Simulation summary

With PBEsol, we obtain for an ordered substitutional alloy with Sc occupying 1/4 of the Ga sites in gallium nitride (space group P6₃mc) (wurtzite, charge-neutral Ga₃ScN₄ supercell, space group P3m1, Sc occupying entire (0001) planes, uniaxial tension along [0001], other stress components relaxed) (remark: not checked against measurements; earlier instabilities weren't tested) an ideal tensile strength (first maximum of the true stress) of 29.7 GPa, an engineering strain corresponding to the ideal tensile strength of 15 % and a relative change in theoretical tensile strength σth vs. the pure host of -11.5 %.
Calculations on Si–N bond cleavage in Si(NH₂)₃-N(CH₃)SiH₃ (a cluster model of SiCN) by OH⁻ in aqueous solution (3 additional explicit water molecules, 1 M etchant, associative mechanism) with r²SCAN-D4/SMD//B3LYP-D4 (remark: this method missed its lab check; in ωB97M-V/SMD it lies below a neighboring minimum, so is no barrier from that side) yield a TS3 free energy referenced to the free reactants (H transfer, 25 °C) of 40.6 kJ/mol.
With CCSD(T)//ωB97X-D3(BJ), we obtain for the gas-phase EI fragmentation SiHClI + e⁻ → [SiHI]⁺ + Cl + 2e⁻ (remark: not checked against measurements) a thermochemical threshold at 0 K of 12.02 eV.
Calculations on perovskite SrHfO₃ with 4 Sr replaced by Ba in a supercell of 8 formula units (stress-free Pmm2 phase, one quasi-random configuration, a ≤ b ≤ c in the pseudocubic frame) with PBEsol (remark: the same calculation in r2SCAN+rVV10 missed its lab check) yield a soft-mode frequency ωs in the a direction of 37 cm⁻¹, an ω_soft (E ∥ b) of 68 cm⁻¹, a wavenumber of the soft transverse optical phonon polarised along c of 123 cm⁻¹, a soft-mode fraction of the ionic dielectric constant along a of 0.12, a proportion of the ionic dielectric response along b arising from the soft phonon of 0.11 and a soft-mode fraction of the ionic dielectric tensor component ε_ion,cc of 0.13.